Computed values

Q: What does HSE06 ΔSCF give for a Si atom (bonded to 3 Si at 2.37 to 2.41 Å; 0.0 Å from the defect's centre; 1.0 Å into the Si from the interface) at a Si dangling bond (backed by three Si) (charge -1; 1.0 Å into the Si from the interface) in a stack of nitrided SiO2 on Si(001) (remark: atoms' shifts narrowly missed their lab check; one small model of the interface; the frozen core made Si's shifts 12% too large in test molecules)?
A: The Si 2p core-level shift relative to the same atom in the defect-free structure is -1.52 eV.

Q: What does PBEsol ΔSCF on HSE06 geometries give for a Si atom (bonded to 4 O at 1.59 to 1.62 Å; 4.7 Å into the amorphous SiO2 from the interface at the Si face (0001) of 4H-SiC) in a stack of model 2 of the polar SiO2/4H-SiC interfaces (remark: atoms' shifts narrowly missed their lab check; one small model of the interface; the frozen core made Si's shifts 12% too large in test molecules; includes this model's interface dipole)?
A: The ΔBE(Si 2p) vs. the 4H-SiC interior mean is 2.29 eV, the Si 2p binding energy shift due to initial-state effects, relative to the average inside the 4H-SiC is 0.69 eV and the final-state screening component of the Si 2p XPS shift from the mean line in the bulk-like region of the 4H-SiC is 1.60 eV.

Q: What does PBEsol ΔSCF on r2SCAN geometries give for the N_i–Sb_Si pair in silicon (charge 0, atom: Si with 1 N at 1.79 Å, 3 Si at 2.27 to 2.34 Å and 1 Sb at 2.78 Å, 1.8 Å from the defect) (remark: such values missed their lab check; one k-point can split like atoms by about 0.3 eV; the frozen core may make Si's shifts 10 to 20% too large)?
A: The Si 2p core-level shift relative to the perfect crystal is 0.34 eV.